First-principles data

zinc-blende ZnS in F-43m
functional: PET-OMat-S (machine-learned potential)
E − E(P63mc): -0.81 meV atom⁻¹

SiC in P3m1
functional: DFT (r2SCAN)
remark: doubtful: it includes the strain energy of another functional's geometry
E − E(P63mc): 0.99 meV atom⁻¹

S2 Sn1 in I-42d
functional: r2SCAN+rVV10
E − E(P63mc): 112.4 meV atom⁻¹